First-principles data

Calculations on the etch step (*O)2SiF2 + H2(g) → (*O)SiHF2 + *OH (H2 breaking the Si-O back bond; once the site has reacted with 1 HF) on amorphous SiO$_2$ surface with a coverage of 4.1 OH/nm² (at the Si that starts bonded to F at 1.57, F at 1.58, O at 1.60 and O at 1.61 Å, whose 1.61 Å bond breaks, 1.45 nm² cell) with RPBE//r2SCAN+rVV10 (remark: not checked against measurements; one patch of a glass that a learned potential made; one site of one small amorphous model; the surface is metastable, as it has a lower form) yield an adsorption energy before reaction (negative if bound) of 0.01 eV, a reaction energy (from the separated reactants to the product) of 0.69 eV and a reaction energy (from the separated reactants to the product, at the best site found) of 0.61 eV.

With rev-vdW-DF2//r2SCAN+rVV10, we obtain for the reaction Si-H* + AlMe3 → Si-AlMe2* + CH4 (ligand exchange on a hydrogen-ended surface) on H-terminated Si(100)-(2×1) with one H per dimer atom (1.18 nm² cell) (remark: not checked against measurements) an adsorption energy before reaction (negative if bound) of -0.47 eV, a reaction energy (from the separated reactants to the separated products) of -0.73 eV, a reaction energy (from the separated reactants to the adsorbed products, before desorption) of -0.89 eV and a desorption energy of the gaseous product of 0.16 eV.

Calculations on the etch step (*Ge)SiHF2 + HCl(g) → *GeH + SiHClF2(g) (HCl breaking the last Si-Ge back bond) on Ge(111):H (1 H per top Ge) (1.25 nm² cell) with HSE06-D3(BJ)//r2SCAN+rVV10 with a ωB97M-V cluster correction (remark: not checked against measurements) yield an adsorption energy before reaction (negative if bound) of -0.21 eV, a reaction energy (from the separated reactants to the separated products) of -0.69 eV, a reaction energy (from the separated reactants to the adsorbed products, before desorption) of -0.91 eV and a desorption energy of the gaseous product of 0.23 eV.

Calculations on the reaction GeH4(g) → GeH3* + H* (dissociative adsorption) at the two atoms of one dimer (bare Ge and bare Ge) on bare silicon (001) wafer surface, 2×1 reconstructed (2.36 nm² cell) with RPBE//r2SCAN+rVV10 (remark: not checked against measurements) yield an adsorption energy before reaction (negative if bound) of 0.11 eV and a reaction energy (from the separated reactants to the product) of -1.07 eV.